Calculated properties

## gas-phase reaction GaMeF2 → GaMeF + F
PBE0-D3(BJ) results
Ga-F distance to the leaving ligand in the reactant: 1.740 Å
total Wiberg-Mayer bond order to the leaving ligand: 0.70
relaxed force constant of the bond that breaks: 413 N/m
Bader charge on the leaving ligand in the reactant: -0.73 e
electronic dissociation energy to unrelaxed fragments: 535 kJ/mol